First-principles data

When Ga2TaAsO8 [Cmmm] (-1.2% biaxial strain in the (010) plane) is calculated with DSH+SOC, the theoretical Eg (direct) is 4.399 eV.